Calculated properties

## trigonal Ba₃O₉Sb₂Sc [P-3m1, No. 164]
r2SCAN results
Ba 5d contribution to N(EF) in states per eV per Ba atom: 0.001
Sc 3d contribution to N(EF) in states per eV per Sc atom: 0.15
Sb 5s contribution to N(EF) in states per eV per Sb atom: 0.30
Sb 5p contribution to N(EF) in states per eV per Sb atom: 0.057
O 2p contribution to N(EF) in states per eV per O atom: 0.066

## Sc4BiSb2Te [P2/m]
r²SCAN+rVV10 results
number of 3d electrons per scandium atom in filled states: 1.8
occupied Sc 3d band centre relative to EF: -2.67 eV
number of 6s electrons per bismuth atom in filled states: 1.7
occupied Bi 6s band centre relative to EF: -11.42 eV
number of 6p electrons per bismuth atom in filled states: 4.0
occupied Bi 6p band centre relative to EF: -2.78 eV